F5 Hg5 Li1 O3 in R3m was studied in DFT (LDA) (remark: doubtful), where its N(E) within ~0.4 eV of E_F equals 0.105 states/eV per atom.
Within DFT-PBEsol, trinickel boride (Ni3B) in Pnma is found to have a N(E) within ~0.4 eV of E_F of 0.886 states/eV per atom.
Within DFT-PBE, C1 Ge2 Si1 in Pmm2 is found to have a N(E) within ~0.4 eV of E_F of 0.134 states/eV per atom.
Within DFT (LDA), Ge1 Nb2 Si7 Ti6 in Pmmm (shear strain of +2.25% between the [100] and [010] directions) is found to have a N(E) within ~0.4 eV of E_F of 0.618 states/eV per atom.